Simulation summary

LAK on r2SCAN geometries run on MgZnO2 (Pmc2₁) with 3.12% Ce on the Mg site, 6.6×10²⁰ Ce atoms/cm³, ordered alloy, periodic array of neutral dopants, at the undoped r2SCAN lattice, no spin-orbit coupling (remark: not checked against measurements) finished: share of the conduction band edge on Ce = 2.5 %, spin splitting of the conduction band edge (minority minus majority) = 0.012 eV